Computed values

| compound | symmetry | case | functional | remark | result |
|---|---|---|---|---|---|
| polar orthorhombic (Pca21) HfO2 with Sc on 6.25% of the cation sites and compensating vacancies on 1.56% of the O sites | - | stress-free, one quasi-random Hf30Sc2O63 cell, uniform polarization reversal with oxygen crossing the cation planes, through Pbcm | DFT-PBEsol | the same calculation in r2SCAN+rVV10 missed its lab check; real films switch at far lower fields | ideal coercive field from the steepest point of the switching energy profile, forward 18.6 MV/cm; homogeneous-switching coercive field from the path's steepest slope, backward 18.3 MV/cm |
| diffusion of the Mo self-interstitial along the (114)[1-10] symmetric tilt grain boundary in C11b MoSi2 | - | - | DFT-r2SCAN | not checked against measurements | energy change on moving the defect from bulk MoSi2 to the boundary (negative if energetically favourable) -5.61 eV |
| wurtzite AlN with Zn on 8.33% of the cation sites and Ti on 8.33% of the cation sites | - | (0001) film at +3% biaxial strain, one quasi-random Al40Zn4Ti4N48 cell | DFT-PBEsol | the same calculation in r2SCAN+rVV10 missed its lab check | piezoelectric coupling coefficient k_t^2 21.8 % |
| carbon-depositing step CCO* → CO* + C* on the (110) face of molybdenum | - | - | optB88-vdW//rev-vdW-DF2 | not checked against measurements | reaction energy with each species adsorbed separately -0.30 eV |
| gas-phase dissociative electron attachment e⁻ + SiF2(NEtMe) → SiF2⁻ + NEtMe | - | - | PBE0-D3(BJ)//ωB97X-D3(BJ) | not checked against measurements | 0 K thermochemical limit for the reaction 1.64 eV |
| α-cristobalite SiO2(101) surface with 4.9 single silanol groups per nm² | - | Hf atom (in C2H7HfO2S; bonded to 2 O and S, and to 2 O of the surface) of the adsorbed product of the step O-Hf(OMe)3* + H2S → O-Hf(OMe)2(SH)* + MeOH (earlier: Hf(OMe)4 monomer binds at O-H and loses OMe as MeOH), adsorbed at an areal density of 0.61/nm² | PBEsol ΔSCF on r²SCAN+rVV10 geometries | not checked against measurements; the product may have lower forms; less sure for a transition metal in a compound | core-level Hf 4f7/2 binding-energy shift (relative to Hf bonded to 4 O in gaseous Hf(OMe)4) 0.64 eV |
| zinc-blende GeSi | F-43m | Pb-for-Si substitution, ordered host, defect in charge state 0 | PBEsol (partly with r²SCAN force constants) + T-matrix | not checked against measurements; the real, disordered material conducts heat much less well | ν_res for phonon scattering 1.5 THz |
| hydrogenated amorphous silicon carbonitride (a-SiCN:H, 39 at.% H, Si36N22C28H54 cell) | - | reaction Si-N + H2S → Si-SH + H-N of one molecule with one Si-N bond, at one 1.79 Å bond picked for a low product, with the attacked Si bonded to 4 N, and the leaving N to 3 Si at angles of 112° and 127° to the bond, with the molecule beside it, before it reacts | r²SCAN+rVV10 | the glass is a bond-switching model | r(Si_attacked–N_leaving) 1.79 angstrom; Si–S_mol distance at the attacked Si 3.80 angstrom; distance between the S of the molecule and the transferred H 1.34 angstrom; interatomic distance between the departing N and the migrating H 4.97 angstrom |
| non-crystalline ZrO2 | - | one N2 molecule, most stable site in a single supercell, center 2.06 Å from the nearest unperturbed host atom, shortest guest–host distance d(N–O) = 2.41 Å | r²SCAN+rVV10 | not checked against measurements; a learned potential made the glass; bonds of the glass change; for the intact gas, which may also react with the glass | energy of solution from the gas phase (negative if energetically favourable) 1.07 eV; vibrational zero-point contribution to the solution energy E_sol 0.07 eV |
| gas-phase ion-pair formation e⁻ + ZnMe(OAc) → Zn(OAc)⁺ + CH3⁻ + e⁻ | - | - | PBE0-D3(BJ)//ωB97X-D3(BJ) | not checked against measurements | 0 K thermochemical limit for the reaction 11.11 eV |
| amorphous InGaZnO4 with 6.9 OH/nm² | - | reaction O-SnBr3* + H2O → O-SnBr2(OH)* + HBr (co-reactant's ligand exchange; following O-H* + SnBr4 → O-SnBr3* + HBr; the grafted Sn is bonded to two O of the surface), surface cell area 1.16 nm² | transition-state theory on HSE06-D3(BJ)//r²SCAN+rVV10 | r2SCAN+rVV10 missed its lab check on barriers; a lower path may exist; one patch of a glass that a learned potential made; the barrier may be largely the molecule's release from another site; the products lie above the transition state; the saddle may be that of another motion | lg(r/s⁻¹) per free surface site, gas → TS, 1 Torr, 200 °C -5.4; lg(r/s⁻¹) per free surface site, gas → TS, 1 Torr, 300 °C -3.9; lg(r/s⁻¹) per free surface site, gas → TS, 1 Torr, 400 °C -2.8; log10 of the rate constant in s⁻¹ from the adsorbed state at 100 °C -8.3; log10 of the rate constant in s⁻¹ from the adsorbed state at 200 °C -3.5; log10 of the rate constant in s⁻¹ from the adsorbed state at 300 °C -0.4 |
| zinc-blende indium monophosphide | F-43m | As-for-In substitution, +2 charge state, excluding phonon scattering by free carriers | r²SCAN + T-matrix and Boltzmann transport | this method missed its lab check on dopants that give free carriers; the defect's scattering is probably a little low | lattice thermal conductivity (LTC) with 1 × 10^17 defects/cm^3 at T = 300 K 64.1 W/(m·K); κ_ph (T = 300 K, n_def = 1 × 10¹⁸ cm⁻³) 63.1 W/(m·K); lattice thermal conductivity at 300 K for a defect concentration of 1 × 10¹⁹ cm⁻³ 55.3 W/(m·K); 300 K lattice thermal conductivity at a defect density of 1E20 cm-3 32.5 W/(m·K); lattice thermal conductivity at 300 K for a defect concentration of 1 × 10²¹ cm⁻³ 15.1 W/(m·K) |
| ZrAl | Cmcm | Al vacancy | DFT-PBEsol | the same calculation in r2SCAN missed its lab check on diffusion in compounds; a lower path may exist | migration energy E_m (∥ b) 4.66 eV; activation energy Q for diffusion ∥ b, defect formation energy plus migration barrier, stoichiometric compound at 300 °C 6.84 eV |
| gas-phase reaction V(NtBu)(OiPr)3 → V(NtBu)H(OiPr)2 + Me2CO | - | - | r²SCAN-D4//PBE0-D3(BJ) | not checked against measurements; the saddle lies below the separated products | ΔH^‡(298 K), single step 179.3 kJ/mol |
| amorphous multicomponent oxide with In, Ga and Zn cations in a mole ratio of 3:1:2 | - | O atom (of a hydroxyl; neighbours Ga at 1.94 Å (which has 4 O), Zn at 2.25 Å (4 O), In at 2.27 Å (5 O); H at 0.974 Å; 0.97 Å from the defect) at interstitial H (charge -1; as a hydroxyl; nearest metals Ga at 2.5 Å, In at 2.8 Å, Zn at 2.8 Å, Zn at 3.2 Å and Ga at 3.3 Å) | LAK ΔSCF on r²SCAN geometries | a learned potential made the glass; it may ionize in a larger cell; metals trap two of the electrons, and in HSE06 such forms are almost never as stable as charge +1; without the cell's charged background, about 0.2 eV higher per unit of positive charge | O 1s BE shift vs. mean O BE of the defect-free film 2.48 eV |
| wurtzite GaN with Mg on 12.5% of the cation sites and Ti on 12.5% of the cation sites | - | stress-free, one quasi-random Ga36Mg6Ti6N48 cell | r²SCAN+rVV10 | - | effective coordination number of Ga 3.9; mean bond length of gallium atoms 1.946 angstrom; effective coordination number of Ti 3.9; mean bond length of titanium atoms 1.926 angstrom; effective coordination number of Mg 4.0; mean bond length of magnesium atoms 2.048 angstrom |
| 2H-MoSe2 | P63/mmc | Zn on Mo's site | r²SCAN+rVV10 with HSE06 band edges | a charge may not be stable | (+1/0) donor level above the valence band 0.13 eV; (+1/0) donor level below the conduction band 1.27 eV; (0/−1) acceptor level above the valence band 0.17 eV; (0/−1) acceptor level below the conduction band 1.23 eV |
| fluorosilicate glass (SiOF) with 7% F (modelled as Si36F8O68) | - | one Ar atom, at one cell's bottleneck, in a ring of 7 Si and 7 O atoms, centred 2.01 Å from the nearest atom of the undisturbed glass, closest contact Ar to O 2.72 Å | transition-state theory on r²SCAN+rVV10 | not checked against measurements; the glass is a bond-switching model; may hold only below about 10^5 Pa; uncertain by an order of magnitude or more; a real film may be far more permeable | base-10 logarithm of the gas permeability of that cell in mol/(m·s·Pa) at 25 °C in the dilute limit -28.0 |
| Si3Ge (P-4m2) containing 1.5×10²¹ As atoms/cm³ in place of 12.5% of the Ge atoms | - | ordered alloy, periodically repeated neutral dopants, lattice constants fixed at the undoped r2SCAN values | DFT-r2SCAN | the same calculation in HSE06 missed its lab check | change in optical m* on switching on spin-orbit coupling for the pristine host in the rigid-band approximation (RBA) at the same n-type carrier density 0.0 % |
| (110) face of bare tungsten | - | ordered monolayer of the sulfonic acid C8H18O3S (R-SO3H → RSO3* + ½ H2, R = octyl), surface density 3.54 molecules per nm², 1 in each cell | rev-vdW-DF2 | this kind of calculation missed its lab check; such changes were mostly too negative | coating-induced work function change -3.11 eV |
| extra Ru atom in FSG dielectric (SiOF) (7% F) | - | charge state +1, E_F at midgap, averaged over the lowest-energy site of each cell | PBEsol on r²SCAN geometries | not checked against measurements; the glass is a bond-switching model | solution energy referenced to bulk Ru 6.02 eV; E_sol (ref. free Ru atom) -1.75 eV |
| polar orthorhombic (Pca21) HfO2 with Ni on 6.25% of the cation sites and compensating vacancies on 3.12% of the O sites | - | zero stress, one Hf30Ni2O62 special quasirandom structure (SQS) | DFT-PBEsol | not checked against measurements | lattice constant a 5.208 angstrom; unit-cell edge b 5.015 angstrom; unit-cell edge c 5.055 angstrom |
| polar orthorhombic (Pca21) Hf0.5Zr0.5O2 with Y on 6.25% of the cation sites and Ta on 6.25% of the cation sites | - | (001) film at +2% biaxial strain, one quasi-random Hf14Zr14Y2Ta2O64 cell, single domain, axis 1 the long one and 3 along the polarization as counted from fluorite | DFT-r2SCAN | not checked against measurements | stiffness matrix element C44 81 GPa; stiffness matrix element C55 52 GPa; stiffness matrix element C66 93 GPa |
| the transition state of the gas-phase reaction HN(CH3)2 + Si(OCH3)(OSiH3)3 → CH3OH + Si(OSiH3)3(N(CH3)2) | - | singlet path, step 2 of 2; second reactant: a molecular model of a methoxy group; surface modeled: silica | ωB97X-D3(BJ) | - | unsigned imaginary frequency ν_i 286 cm^-1; overall charge on the first reactant's atoms by Hirshfeld (stockholder) partitioning 0.33 e |
| oxygen vacancy near the a-HfO2/a-InGaZn4O7 interface | - | 2.7 Å into the amorphous InGaZn4O7 from interface 1, total charge 0, reaction: the O vacancy + H2 → 2 H on its cations | HSE06 + transition-state theory with a kT/h prefactor | one path at one site in one model; may include a change elsewhere in the stack; not checked against measurements | log10(k_rev/s⁻¹) with zero-point energy correction at 125 °C -2.4; log10(k_rev/s⁻¹) with zero-point energy correction at 400 °C 4.1 |
| unsupported (0001) nanosheet of 6 cation layers taken from the wurtzite polymorph of AlN (P6_3mc) | - | 2×2 cell (33 Å²), adsorbed ion pairs at 2 per cell, F⁻ on the positive face, H⁺ on the negative face | r²SCAN+rVV10 | not checked against measurements | ⟨d_bond⟩ in cation layer 1 from the P+ face 1.808 angstrom; ⟨d_bond⟩ in cation layer 2 from the P+ face 1.869 angstrom; ⟨d_bond⟩ in cation layer 3 from the P+ face 1.869 angstrom; ⟨d_bond⟩ in cation layer 4 from the P+ face 1.870 angstrom; ⟨d_bond⟩ in cation layer 5 from the P+ face 1.868 angstrom; ⟨d_bond⟩ in cation layer 6 from the P+ face 1.858 angstrom |
| hydroxylated rutile SnO2(110), with 4.7 terminal OH and 4.7 bridging OH per nm², after adsorbing 6.2 HF per nm² | - | surface unit cell of 1.29 nm² | r²SCAN+rVV10 | from a provisional projection; sensitive to the slab's thickness | average H–O ICOHP of added H bonded to 1 O -9.24 eV; mean BO(H–O) by ICOBI, added H bonded to 1 O 0.75 |
| gaseous GaH3(SMe2) | - | name: (dimethyl sulfide)trihydridogallium | binary-encounter-Bethe (BEB) theory on Hartree-Fock orbitals with an ωB97M-V threshold | not checked against measurements | maximum total electron-impact ionization cross section 13.3 Å²; electron energy at which the ionization cross section peaks 70 eV |
| cation–anion co-doped tetragonal ZrO2 (P42/nmc) with Nb on 3.12% of cation sites and N on 1.56% of anion sites | - | zero stress, one Zr31NbO63N special quasirandom structure (SQS) | DFT (LDA) | the same calculation in r2SCAN+rVV10 missed its lab check | mean static dielectric constant at fixed strain 40.3; lowest eigenvalue of the clamped static dielectric tensor 20.7; middle principal static relative permittivity at fixed strain 49.9; largest principal low-frequency dielectric constant, clamped (fixed strain) 50.3 |
| the gas-phase ligand exchange MoH2Cp2 + Al(C2H5)3 → MoH(C2H5)Cp2 + AlH(C2H5)2 | - | - | ωB97M-V//ωB97X-D3(BJ) | not checked against measurements | enthalpy of reaction at 298 K 67.6 kJ/mol; ΔG_r at 1 bar and 100 °C 69.5 kJ/mol; ΔG_r at 1 bar and 200 °C 69.3 kJ/mol; ΔG_r at 1 bar and 300 °C 69.0 kJ/mol; ΔG_r at 1 bar and 400 °C 68.6 kJ/mol |
| gallium-doped wurtzite Al0.75Sc0.25N (16.7% of cation sites) | - | (0001) film, biaxial strain ε = -1%, one quasi-random cation arrangement in an Al28Sc12Ga8N48 cell | DFT-PBEsol | not checked against measurements | longitudinal bulk acoustic wave velocity along the c axis, open circuit 8.72 km s⁻¹ |
| wurtzite MgO with 1 Be for Mg in 16 formula units | - | stress-free, space group Pm | r²SCAN+rVV10 | not checked against measurements; the wurtzite cell's phonons weren't tested | avg. bond distance for Mg 2.024 angstrom; effective coordination number of Mg 4.9; avg. bond distance for Be 1.763 angstrom; effective coordination number of Be 4 |